Computed values

formula  symmetry  system  theory  defect formation energy [eV]
Y3AgGa12  P4/mmm  neutral Y vacancy (site 1 of 2), 32-atom cell, from the pure elements  SevenNet-l3i5 (machine-learned potential)  2.3